DFT results

We ran DFT (PBE) on LaAuZn (Pnma, no. 62) and found that its formation energy is -0.68 eV/atom.
When Mg2TcH7 (I4/mmm, no. 139) is calculated with DFT (r2SCAN), the formation energy is 0.07 eV/atom.